Computed values

With r2SCAN+rVV10 and r2SCAN, we obtain for NbN2F5 [#44] a strongest Raman line of 714 cm-1, a strongest Raman line percent of area of 20, a strongest Raman line efficiency of 42 ×10⁻⁹ per cm per sr, a total Raman efficiency of 210 ×10⁻⁹ per cm per sr and a mean electronic permittivity of 2.08.
With r2SCAN with spin–orbit coupling, we obtain for hole-type charge carriers in CsNaS [#129] a Seebeck coefficient at 900 K (doping 1e+18 per cm³) of 831 μV/K, a Seebeck coefficient at 900 K (doping 1e+19 per cm³) of 632 μV/K, a Seebeck coefficient at 900 K (doping 1e+20 per cm³) of 436 μV/K and a Seebeck coefficient at 900 K (doping 1e+21 per cm³) of 248 μV/K.
With r²SCAN, we obtain for Sr2Pb2EuCu3O8 [#123] a nearest neighbours (Cu–O) of 1.84 Å, a nearest neighbours (Pb–O) of 2.15 Å, a nearest neighbours (Eu–O) of 2.44 Å and a nearest neighbours (Sr–O) of 2.57 Å.
With r2SCAN+rVV10 and r2SCAN, we obtain for Ba4OCl6 [#186] a largest shear thickness coupling k2 of 3.9 %, a largest clamped film e31f of 0.28 C/m² and a largest harvesting figure of 1.1 GPa.
With HSE06, we obtain for Y6MoO12 [#148] an electronic permittivity of 4.14, a refractive index of 2.04, a birefringence of 0.054, a reflectance below the gap of 0.116 and an electronic polarisability of 31.3 Å³ per formula unit.
Calculations on ZnCo4O8 [#12] (T = 300 K) with r2SCAN+U yield a median speed (heat carriers along the worst direction) of 3.0 km/s and a median lifetime (heat carriers along the worst direction) of 9.0 ps.
With r²SCAN, we obtain for Y2Cu2In [#127] a resistivity at 300 K (a) of 56 μΩ cm and a resistivity at 300 K (c) of 30 μΩ cm.
Calculations on Mg2NiO3 [#71] with PBEsol+U yield a strongest infrared line of 396 cm-1, a strongest infrared line's intensity of 1157 km/mol, a total infrared intensity of 3481 km/mol and a highest polar longitudinal frequency of 657 cm-1.